{"formula": "NpI3", "sg": "P63/m", "xc": "LDA+U", "remark": "not the ground state", "magnetic moment per atom [μ_B/atom]": 1.00}
{"formula": "MnB", "sg": "Cmcm", "case": "(100) surface, 5.8 Å film", "xc": "GGA-PBEsol", "magnetic moment per atom [μ_B/atom]": 0.97}
{"formula": "(100)-oriented tetragonal gadolinium nickel arsenide GdNi4As2 surface", "sg": "P42/mnm", "case": "film thickness 14.4 Å", "xc": "r²SCAN", "magnetic moment per atom [μ_B/atom]": 1.13}
{"formula": "(100)-oriented monoclinic cobalt nickel oxide Co3Ni2O8 surface", "sg": "C2/m", "case": "film thickness 13.3 Å", "xc": "r²SCAN+rVV10", "magnetic moment per atom [μ_B/atom]": 0.39}
{"formula": "(010)-oriented orthorhombic praseodymium iridium germanide PrIrGe surface", "sg": "Pnma", "case": "film thickness 4.4 Å", "xc": "GGA-PBEsol", "magnetic moment per atom [μ_B/atom]": 0.80}
{"formula": "(100)-oriented rutile VO2 surface", "sg": "P42/mnm", "case": "film thickness 6.8 Å", "xc": "GGA-PBEsol", "magnetic moment per atom [μ_B/atom]": 0.33}
{"formula": "monoclinic Co-Pd-Pt-Ni compound Co2PdPtNi5", "sg": "Cm", "xc": "HSE", "remark": "doubtful: the cell isn't fully relaxed", "magnetic moment per atom [μ_B/atom]": 1.07}
{"formula": "Nb-Pt-Cu compound NbPtCu", "case": "(11-20)-cut slab, thickness ≈ 9 Å, Mn substituted for the outermost Cu", "xc": "r²SCAN", "magnetic moment per atom [μ_B/atom]": 0.55}
{"formula": "cubic rubidium manganese iodide Rb2MnI6", "sg": "Fm-3m", "xc": "MS0", "magnetic moment per atom [μ_B/atom]": 0.33}
{"formula": "(10-10)-oriented hexagonal titanium iron phosphide TiFeP surface", "sg": "P-62m", "case": "film thickness 10.2 Å", "xc": "r²SCAN", "remark": "doubtful", "magnetic moment per atom [μ_B/atom]": 0.43}
{"formula": "(110)-oriented tetragonal Co-Pt-Ni compound CoPt4Ni surface", "sg": "P4/mmm", "case": "film thickness 5.7 Å", "xc": "GGA-PBEsol", "magnetic moment per atom [μ_B/atom]": 0.63}
{"formula": "Na2CrF4", "sg": "P21/c", "case": "(010) surface, 18.7 Å film", "xc": "r²SCAN+rVV10", "magnetic moment per atom [μ_B/atom]": 0.57}